{"formula": "decomposition of adsorbed RuO(chd) to adsorbed RuO and adsorbed 1,3-cyclohexadiene on Ru(0001)", "case": "chd: 1,3-cyclohexadiene", "xc": "harmonic transition-state theory on optB88-vdW//rev-vdW-DF2", "remark": "the same calculation in rev-vdW-DF2 missed its lab check on barriers; the barrier may be far too high, as the path may not begin at the reactant's lowest pose; only an estimate, as no saddle converged", "log10 of the forward rate constant in s⁻¹ (200 °C)": -1.5, "log10 of the forward rate constant in s⁻¹ (300 °C)": 1.3, "log10 of the forward rate constant in s⁻¹ (400 °C)": 3.2, "log10 of the backward rate constant in s⁻¹ (300 °C, per site at unit coverages)": 2.1}
{"formula": "the gas-phase reaction MgCp2 + NH3 → MgCp(NH2) + CpH", "xc": "transition-state theory on r²SCAN-D4//PBE0-D3(BJ)", "remark": "not checked against measurements; the saddle lies below the separated products; the barrier from the reactants' complex may be much higher", "log10 of the rate per molecule in s⁻¹ under 100 Pa of the co-reactant (200 °C)": -4.8, "log10 of the rate per molecule in s⁻¹ under 100 Pa of the co-reactant (300 °C)": -3.4, "log10 of the rate per molecule in s⁻¹ under 100 Pa of the co-reactant (400 °C)": -2.3}
{"formula": "RhSi", "sg": "Pnma, no. 62", "case": "Rh-rich by 0.2 at.%", "xc": "PBEsol + transition-state theory with r²SCAN vibrations", "remark": "the same calculation in r2SCAN missed its lab check on diffusion in compounds; a lower path may exist", "Arrhenius activation energy at 300 °C of the net-transport (not tracer) diffusivity of Si (along c) [eV]": 1.80, "log10 of the net-transport (not tracer) diffusivity of Si in cm²/s at 100 °C (along c)": -29.6, "log10 of the net-transport (not tracer) diffusivity of Si in cm²/s at 300 °C (along c)": -21.1, "log10 of the net-transport (not tracer) diffusivity of Si in cm²/s at 400 °C (along c)": -18.8}
{"formula": "gaseous Fe(dmap)3", "case": "dmap: 1-dimethylamino-2-propoxo", "xc": "ωB97M-V//PBE0-D3(BJ)", "energy of the quartet relative to the sextet [kJ/mol]": 50.6}